Simulation summary

formula & symmetry & functional & remark & direct-transition absorption onset at α = 1 × 10⁴ cm⁻¹ [eV] & computed optical absorption onset relative to Eg [eV] & direct-transition absorption onset at α = 10 × 10⁴ cm⁻¹ [eV] & direct-transition absorption coefficient α(589 nm) [per μm] & ideal solar cell efficiency for a 0.5 μm thick absorber with direct absorption only [%] \\
\hline
C10H26Cl2MgN6O8 & P-1 & r2SCAN+rVV10 shifted to the HSE06 gap & - & 4.62 & 0.12 & 4.62 & 0.00 & 0.0 \\
C13H14ClN3O3 & P-1 & r2SCAN+rVV10 shifted to the HSE06 gap & - & 4.39 & 0.01 & 4.42 & 0.00 & 0.0 \\
NbLiO3 & C2/m & r2SCAN shifted to the HSE06 gap & - & 5.29 & 0.13 & 5.49 & 0.00 & 0.0 \\
Gd4Ca3O9 & R3 & r2SCAN shifted to the HSE06 gap & - & 5.34 & 0.13 & 6.01 & 0.00 & 0.0 \\
HoDy2K3Se6 & C2/m & r2SCAN+rVV10 shifted to the HSE06 gap & 4f levels left out & 3.55 & 0.84 & 3.64 & 0.00 & 0.8 \\
Na2Ni(CN)4·3H2O & P-1 & r2SCAN+rVV10 shifted to the HSE06 gap & - & 4.04 & 0.07 & 4.11 & 0.00 & 0.0 \\
TaMgBiO5 & Pbca & r2SCAN shifted to the HSE06 gap + spin-orbit coupling & - & 4.16 & 0.20 & 4.48 & 0.00 & 0.0 \\
CoRbCsCl4 & P21/m & r2SCAN+U+rVV10 shifted to the HSE06 gap & - & 4.71 & 0.04 & 4.89 & 0.00 & 0.0 \\